First-principles data

| formula | symmetry | system | method | result |
|---|---|---|---|---|
| Bi₃GaO₆ | No. 146 | - | PBE+D3(BJ) | electron band mass 1.52 m_0 |
| PbO | - | 2D slab | PBE | lattice parameter along the a axis 4.050 Å; separation of the outermost nuclei along the surface normal 2.389 Å |